crystal & symmetry & case & method & computed band gap [eV] \\
\hline
tetragonal lead(II) titanate & - & - & HSE06 & 3.08 \\
triclinic Hf16O32C & P1, #1 & NM calculation & r2SCAN & 1.77 \\
Mg5Te4S & I-4m2 & start: r²SCAN & GW (G₀W₀@r²SCAN) & 3.93 \\
orthorhombic ordered Sn0.5Ge0.5O2 & Cmmm, #65 & start: r²SCAN & GW (G₀W₀@r²SCAN) & 3.61 \\